Simulation summary

Task: estimate the DFT-r2SCAN result for Zr3GeB (space group Cmcm).
Answer: states at the Fermi level per eV per atom of its element (Zr 4d) 0.84, states at the Fermi level per eV per atom of its element (Ge 4s) 0.015, states at the Fermi level per eV per atom of its element (Ge 4p) 0.20 and states at the Fermi level per eV per atom of its element (B 2p) 0.19

Q: What does DFT-r2SCAN give for HfCuGaAl (space group Pmmm)?
A: The states at the Fermi level per eV per atom of its element (Hf 5d) is 0.66, the states at the Fermi level per eV per atom of its element (Cu 3d) is 0.12, the states at the Fermi level per eV per atom of its element (Ga 4s) is 0.011, the states at the Fermi level per eV per atom of its element (Ga 4p) is 0.14 and the states at the Fermi level per eV per atom of its element (Al 3p) is 0.16.